{"compound": "α-cristobalite SiO2(101) with 4.9 single silanols per nm²", "system": "band of the torsion of OH bonded to Si (one mode per cell) at the reacting site before the step O-HfCl3* + HCOOH → O-HfCl2(O2CH)* + HCl (earlier: HfCl4 binds at O-H and loses Cl as HCl), 1.6 nm² cell", "method": "r2SCAN+rVV10", "remark": "such values missed their lab check in r2SCAN+rVV10", "harmonic vibrational frequency [1/cm]": 509, "harmonic wavenumber with deuterium substituted for hydrogen [1/cm]": 369}